formula  symmetry  functional  shear elastic modulus [GPa]  tensile modulus [GPa]
CdZn4Se4S  I-4  r²SCAN  27  71